1. PdIn in Pm-3m: GGA-PBEsol ρ$_{calc}$ 10.73 g/cc, mean distance to the closest neighbouring atom 2.812 Å, unit cell dimension a 3.247 Å, mean distance d$_{avg}$ of the 12 nearest atoms from the In site 2.957 Å [experiment: a = 3.22 Å (CsCl type)]